intermetallic Ba₂PdAu₇ [P4̄m2, tetragonal] by DFT (r2SCAN) → maximum ρλ over the transport axes 37.7 ×10⁻¹⁶ Ω m²
intermetallic Zr₂RuCu [P4/mmm, tetragonal] by DFT (r2SCAN) → maximum ρλ over the transport axes 10.6 ×10⁻¹⁶ Ω m²
lithium beryllium boride LiBeB₁₄ [Imma, orthorhombic] by DFT (r2SCAN) → maximum ρλ over the transport axes 44.4 ×10⁻¹⁶ Ω m²
intermetallic Ti₂Co₂Pt [P4/mbm, tetragonal] by DFT (r2SCAN) → maximum ρλ over the transport axes 22.7 ×10⁻¹⁶ Ω m²
YTe [P63/mmc] by r2SCAN+rVV10 → maximum ρλ over the transport axes 43.9 ×10⁻¹⁶ Ω m²
yttrium rhodium iridium phosphide Y₂RhIr₃P₄ [P4̄m2, tetragonal] by DFT (r2SCAN) → maximum ρλ over the transport axes 25.7 ×10⁻¹⁶ Ω m²
thallium vanadium chloride TlV₂Cl₆ [C2/m, monoclinic] by r2SCAN+U+rVV10 → maximum ρλ over the transport axes 444 ×10⁻¹⁶ Ω m², transport spin polarization Pt 100 %
LaTaB4 [P6/mmm] by DFT (r2SCAN) → maximum ρλ over the transport axes 30.4 ×10⁻¹⁶ Ω m²
Ag3NpSe4 [C2/m] by DFT (r2SCAN) → maximum ρλ over the transport axes 57.4 ×10⁻¹⁶ Ω m², transport spin polarization Pt 1 %
intermetallic La₂MgCoSn [P4/mmm, tetragonal] by DFT (r2SCAN) → maximum ρλ over the transport axes 43.1 ×10⁻¹⁶ Ω m²
MgPd3Al2 [P4/mmm] by DFT (r2SCAN) → maximum ρλ over the transport axes 13.6 ×10⁻¹⁶ Ω m²
Mg2NbB6 [P6/mmm] by DFT (r2SCAN) → maximum ρλ over the transport axes 71.4 ×10⁻¹⁶ Ω m²
ordered Au₃Ga₀.₅Al₁.₅ [P2₁/m, monoclinic] by DFT (r2SCAN) → maximum ρλ over the transport axes 22.4 ×10⁻¹⁶ Ω m²
Y₄SiCSb [Cmcm, orthorhombic] by DFT (r2SCAN) → maximum ρλ over the transport axes 31.6 ×10⁻¹⁶ Ω m²
YbCo2Ge2 [I4/mmm] by DFT (r2SCAN) → maximum ρλ over the transport axes 18.4 ×10⁻¹⁶ Ω m², transport spin polarization Pt 9 %
silver gold antimonide Ag₇Au₃Sb [P3m1, trigonal] by DFT (r2SCAN) → maximum ρλ over the transport axes 20.2 ×10⁻¹⁶ Ω m²
yttrium magnesium palladium germanide Y₃Mg₃PdGe₂ [P6̄2m, hexagonal] by DFT (r2SCAN) → maximum ρλ over the transport axes 67.9 ×10⁻¹⁶ Ω m²
intermetallic W₅Mn [Cmmm, orthorhombic] by DFT (r2SCAN) → maximum ρλ over the transport axes 15.5 ×10⁻¹⁶ Ω m², transport spin polarization Pt -30 %
intermetallic La₂Ni₁₅Au₂ [R3̄m, rhombohedral] by DFT (r2SCAN) → maximum ρλ over the transport axes 16.5 ×10⁻¹⁶ Ω m², transport spin polarization Pt 50 %
ScPtCuAu [I-4m2] by DFT (r2SCAN) → maximum ρλ over the transport axes 18.9 ×10⁻¹⁶ Ω m²
intermetallic Hf₃Ti₂Sn₃ [P6₃/mcm, hexagonal] by DFT (r2SCAN) → maximum ρλ over the transport axes 35.1 ×10⁻¹⁶ Ω m²